Simulation summary

formula	system	method	remark	shortest adsorbate–surface Cl–Zr distance [Å]	largest change in silicon-chlorine bond length on adsorption [Å]
SiMe3Cl adsorbed on fluorinated monoclinic ZrO2(001), with 7.5 bridging F per nm²	coverage 0.93 per nm², intact	r²SCAN+rVV10	at best metastable, as a reacted form is lower in r2SCAN+rVV10	2.85	0.052